Simulation summary

Formula	Symmetry	System	Functional	Result
WNbSi	Pmmn	-	WC	density of states within about 0.2 eV of the Fermi level 0.532 states/eV per atom
TiMoCN	P4mm	-	r2SCAN meta-GGA	density of states within about 0.2 eV of the Fermi level 0.538 states/eV per atom
Ag4Zn2InGa	Cmmm	under uniaxial strain of +0.75% in the [001] direction	r2SCAN meta-GGA	density of states within about 0.2 eV of the Fermi level 0.275 states/eV per atom; energy relative to the unstrained cell 0.160 meV/atom; uniaxial stress, positive in tension 0.397 GPa
SnSiAs2	I-42d	-	DFT-LDA	density of states within about 0.2 eV of the Fermi level 0.126 states/eV per atom
Pt5CdP	P4/mmm	-	DFT-LDA	density of states within about 0.2 eV of the Fermi level 0.447 states/eV per atom
Nb2Tl	I4/mmm	-	MS1	density of states within about 0.2 eV of the Fermi level 0.737 states/eV per atom; mean Fermi velocity 3.698 10⁵ m/s
In2BiSe	R-3m	on the lattice of In2BiTe	DFT (PBEsol)	density of states within about 0.2 eV of the Fermi level 0.468 states/eV per atom; mean Fermi velocity 7.927 10⁵ m/s
TiCoMo	Imma	-	r2SCAN meta-GGA	density of states within about 0.2 eV of the Fermi level 1.216 states/eV per atom
Ta2Co3Cu	R-3m	+2.25% shear strain between [0001] and [1-100]	HSE06 hybrid DFT	density of states within about 0.2 eV of the Fermi level 0.346 states/eV per atom; energy relative to the unstrained cell 2.274 meV/atom; shear stress 2.546 GPa
AgVO3	R-3c	-	vdW-DF2	density of states within about 0.2 eV of the Fermi level 0.378 states/eV per atom
ZrRhPt	P63/mmc	-	revTPSS	density of states within about 0.2 eV of the Fermi level 0.613 states/eV per atom
TiMo3C2N2	P-3m1	-	r2SCAN meta-GGA	density of states within about 0.2 eV of the Fermi level 0.439 states/eV per atom